Calculated properties

Within DFT-r2SCAN, Ti6Ni17Ge4Si3 [I4/mmm] is found to have a shear modulus of 66 GPa and a Young's modulus of 179 GPa.